rMS-RPBEl predicts that the (1 1 0) surface of MgGeN2 (magnesium germanium nitride) (I-42d) (8.3 Å thick) has an ionization energy of 5.16 eV.
AM05 predicts that LiPSr(11-20) (P6_3/mmc) (10.9 Å thick) has an ionization energy of 2.94 eV.
r2SCAN gives the (010) surface of BaAu2SnS4 (I222) (3.8 Å film) an ionization energy of 5.96 eV.
HISS+SOC gives ordered Cd0.8Zn0.2S0.8Te0.2(11-20) (R3m) (4.1 Å thick) an ionization energy of 6.70 eV.